## glassy Hf<sub>26.6</sub>Zr<sub>6.6</sub>Al<sub>3.9</sub>Si<sub>2</sub>O<sub>30.5</sub>N<sub>30.5</sub>
r2SCAN+rVV10 results
remark: a learned potential made the glass; this method failed its lab check; its conductivities tend to be low
Allen-Feldman thermal conductivity at 100 K: 0.386 W/(m·K)
Allen-Feldman thermal conductivity at 150 K: 0.531 W/(m·K)
Allen-Feldman thermal conductivity at 200 K: 0.646 W/(m·K)
Allen-Feldman thermal conductivity at 250 K: 0.732 W/(m·K)
Allen-Feldman thermal conductivity at 400 K: 0.876 W/(m·K)
Allen-Feldman thermal conductivity at 500 K: 0.922 W/(m·K)

## glassy Al<sub>16.5</sub>Si<sub>14.6</sub>Zr<sub>3.8</sub>B<sub>3.4</sub>O<sub>51.8</sub>N<sub>9.9</sub>
r2SCAN+rVV10 results
remark: a learned potential made the glass; this method failed its lab check; its conductivities tend to be low
Allen-Feldman thermal conductivity at 100 K: 0.437 W/(m·K)
Allen-Feldman thermal conductivity at 150 K: 0.650 W/(m·K)
Allen-Feldman thermal conductivity at 200 K: 0.808 W/(m·K)
Allen-Feldman thermal conductivity at 250 K: 0.924 W/(m·K)
Allen-Feldman thermal conductivity at 400 K: 1.12 W/(m·K)
Allen-Feldman thermal conductivity at 500 K: 1.19 W/(m·K)

## glassy (Sc<sub>0.5</sub>Y<sub>0.5</sub>)<sub>2</sub>O<sub>3</sub>
r2SCAN+rVV10 results
remark: a learned potential made the glass; this method failed its lab check; its conductivities tend to be low
Allen-Feldman thermal conductivity at 600 K: 1.17 W/(m·K)

## amorphous As14Se86
r2SCAN+rVV10 results
remark: a learned potential made the glass; this method failed its lab check; its conductivities tend to be low
Allen-Feldman thermal conductivity at 600 K: 0.135 W/(m·K)

## glassy Si<sub>26.5</sub>Ca<sub>13</sub>O<sub>49.6</sub>N<sub>10.9</sub>
r2SCAN+rVV10 results
remark: a learned potential made the glass; this method failed its lab check; its conductivities tend to be low
Allen-Feldman thermal conductivity at 600 K: 1.04 W/(m·K)

## amorphous Hf74Y15Si11 oxynitride with 20% N
r2SCAN+rVV10 results
remark: a learned potential made the glass; this method failed its lab check; its conductivities tend to be low
Allen-Feldman thermal conductivity at 600 K: 0.898 W/(m·K)

## amorphous Al76Ta24 oxide
r2SCAN+rVV10 results
remark: a learned potential made the glass; this method failed its lab check; its conductivities tend to be low
Allen-Feldman thermal conductivity at 100 K: 0.414 W/(m·K)
Allen-Feldman thermal conductivity at 150 K: 0.638 W/(m·K)
Allen-Feldman thermal conductivity at 200 K: 0.812 W/(m·K)
Allen-Feldman thermal conductivity at 250 K: 0.943 W/(m·K)
Allen-Feldman thermal conductivity at 400 K: 1.17 W/(m·K)
Allen-Feldman thermal conductivity at 500 K: 1.24 W/(m·K)

## glassy Ta-Ba-Al-O (cation ratio Ta:Ba:Al = 50:30:20)
r2SCAN+rVV10 results
remark: a learned potential made the glass; this method failed its lab check; its conductivities tend to be low
Allen-Feldman thermal conductivity at 600 K: 0.627 W/(m·K)

## glassy ITO (Sn:In = 71:29)
r2SCAN+rVV10 results
remark: a learned potential made the glass; this method failed its lab check; its conductivities tend to be low
Allen-Feldman thermal conductivity at 600 K: 0.950 W/(m·K)

## glassy germanium-arsenic-tellurium (9 at.% Ge, 47 at.% As and 44 at.% Te)
r2SCAN+rVV10 results
remark: a learned potential made the glass; this method failed its lab check; its conductivities tend to be low
Allen-Feldman thermal conductivity at 600 K: 0.136 W/(m·K)

## glassy Ga/Hf-doped In<sub>2</sub>O<sub>3</sub> (13 cation % Ga and 9 cation % Hf)
r2SCAN+rVV10 results
remark: a learned potential made the glass; this method failed its lab check; its conductivities tend to be low
Allen-Feldman thermal conductivity at 600 K: 0.891 W/(m·K)

## amorphous As22Ga20Se36S22
r2SCAN+rVV10 results
remark: a learned potential made the glass; this method failed its lab check; its conductivities tend to be low
Allen-Feldman thermal conductivity at 100 K: 0.165 W/(m·K)
Allen-Feldman thermal conductivity at 150 K: 0.178 W/(m·K)
Allen-Feldman thermal conductivity at 200 K: 0.184 W/(m·K)
Allen-Feldman thermal conductivity at 250 K: 0.187 W/(m·K)
Allen-Feldman thermal conductivity at 400 K: 0.191 W/(m·K)
Allen-Feldman thermal conductivity at 500 K: 0.191 W/(m·K)